{"compound": "β-ZrF4(100) surface", "system": "reaction Zr* + 4 F* + 2 SiI4(g) → Zr vacancy + ZrF2I2(g) + 2 SiFI3(g) at a top Zr atom (originally bonded to 6 F), 1.54 nm² cell", "method": "HSE06-D3(BJ)//r2SCAN+rVV10", "remark": "r2SCAN+rVV10 missed its lab check on which materials etch", "overall reaction energy, normalised to the number of atoms removed [eV]": 2.80}
{"compound": "wurtzite-structure Al0.75Sc0.25N with 12.5% of its cation sites occupied by B", "system": "stress-free, one quasi-random Al30Sc12B6N48 cell, uniform polarization reversal through the layered hexagonal structure", "method": "r²SCAN", "remark": "not checked against measurements", "switching barrier Eb [meV per formula unit]": 187.3, "energy of the switched state relative to the initial state, with the dopant sites unchanged [meV per formula unit]": 17.3}
{"compound": "tetragonal PtPb2", "space_group": "I4/mcm", "system": "r2SCAN structure", "method": "LAK + Boltzmann transport with a constant mean free path", "remark": "not checked against measurements", "[ρ(B) − ρ(0)]/ρ(0) (orbital, B ⊥ J, mean of three axes, Bλ = 100 T nm) [%]": 3.0, "[ρ(B) − ρ(0)]/ρ(0) (orbital, B ⊥ J, mean of three axes, Bλ = 1000 T nm) [%]": 73, "longitudinal Lorentz-force magnetoresistance Δρ/ρ0 (three-axis mean, B × mean free path = 100 T nm) [%]": 2.0, "longitudinal Lorentz-force magnetoresistance Δρ/ρ0 (three-axis mean, B × mean free path = 1000 T nm) [%]": 29}
{"compound": "monolayer of MoS2", "system": "one impact of a neutral 25 eV Ar atom, incident along the normal, aimed at a point 0.1 Å from the middle of the widest gap between the top atoms, on a line that passes 1.73 Å from S at the top and 1.87 Å from S at the top, slab at 0 K", "method": "r2SCAN molecular dynamics", "remark": "one trajectory, not a mean", "maximum penetration depth of Ar below the topmost surface atom (negative if above it) [angstrom]": 0.66, "closest approach d_min of the incident particle to any Mo atom [angstrom]": 2.16, "closest approach d_min of the incident particle to any S atom [angstrom]": 2.01, "highest recoil energy among the slab's sulfur atoms [eV]": 1.71, "highest recoil energy among the slab's molybdenum atoms [eV]": 1.72}